crystal; space group; system; method; surface energy [J/m2]
Sn4Pd; P4/nbm; (1 0 0) slab, 12.9 Å thick; PET-OMAD-S (machine-learned potential); 0.82
orthorhombic InLiS2; -; (1 0 0) slab, 3.4 Å thick; DFT-HSE06; 0.38
Cd5SSe4; I-4; (1 0 0) slab, 9.5 Å thick; DFT-PBEsol; 0.63
W3Te4; R-3; (10-11) slab, 14.1 Å thick; DFT-PBEsol; 0.36